First-principles data

baddeleyite-type HfO<sub>2</sub>, H<sub>i</sub>-H<sub>i</sub> complex, total spin moment of 0 μB in the 0 charge state and 1 μB in the -1 charge state / DD-r²SCAN (remark: one charge is never the lowest (negative U)) / configuration coordinate displacement ΔQ for the 0/-1 transition: 2.31 amu^½ Å / largest atomic displacement between the 0 and -1 charge states: 0.91 Å